| crystal | symmetry | system | functional | remark | result |
|---|---|---|---|---|---|
| RbVMnO6 | Imma | - | vdW-DF-C09 | doubtful: it includes the strain energy of another functional's geometry | enthalpy of formation -1.99 eV atom⁻¹ |
| Pb6SeTe5 | P-3m1, trigonal | uniaxially strained by -1% along [11-20] | DFT-PBEsol | - | electron effective mass m* 0.12 m_e |
| GeSi3O8 | P2/m | -2.4% uniaxial strain along [100] | GLLB-SC | - | hole eff. mass (directional harmonic avg.) 1.381 m_e |
| PdNiSi2 | P21/m | - | DFT-PBEsol | - | length of lattice vector a 5.360 angstrom; unit cell dimension b 3.395 angstrom; unit-cell parameter c 5.841 angstrom; mass per unit volume 6.913 g/cm3; ⟨dNN⟩ 2.330 angstrom; lattice angle β of the conventional cell 90.44 deg |